According to PBEsol, HfZrTiTe6 (P3m1) has a calculated band gap of 0.00 eV.
According to PBEsol+SOC, MoIrGe (F-43m) (using the TiIrGe cell parameters) has a density of states within about 0.2 eV of the Fermi level of 0.798 states/eV per atom and a mean Fermi velocity of 3.410 10⁵ m/s.
According to HSE06, Mg2Nb2Ti (I4/mmm) (using the Mg2Hf2Ti cell parameters) (remark: without LO-TO splitting) has a top optical phonon of 263 cm⁻¹.
According to PBEsol, ordered Mg0.25Cd0.75O (P-43m) (under uniaxial strain of -0.75% in the [110] direction) has a lowest optical phonon at the zone centre (negative if imaginary) of 75.55 cm⁻¹.
According to SG4, LaIr5Al2 (I4/mmm) has a bulk modulus of 222 GPa.
At the LDA level, CdSiP2 (I-42d) (+1.2% uniaxial strain along [110]) shows a volume of 20.7 Å³ per atom.
According to r²SCAN, RhAu (I41/amd) (using the RhPt cell parameters) has a lowest optical phonon at the zone centre (negative if imaginary) of 147.7 cm⁻¹.
At the PET-MAD-S 1.6 (machine-learned potential) level, SrCaAu2Zn (Imm2) (under uniaxial strain of +1% in the [001] direction) shows a lowest optical phonon at the zone centre (negative if imaginary) of 52.04 cm⁻¹.
According to PBEsol, Ba2Cd2As2O (I4/mmm) has a volume of 25.0 Å³ per atom.
According to HSE06, SrCa3Te2S2 (Cmmm) ((001) in-plane biaxial strain of -1.5%) has a calculated band gap of 2.59 eV.
According to PBEsol, SrAl4O7 (C2/c) (under uniaxial strain of +1% in the [010] direction) (remark: without LO-TO splitting) has a top optical phonon of 928 cm⁻¹.
At the PBEsol level, W2RhC (P63/mmc) shows a bulk modulus of 312 GPa.